Simulation summary

When GdYIn2Al4 (P4/mmm) is calculated with HSE12s, the average volume per atom is 21 Å³/atom.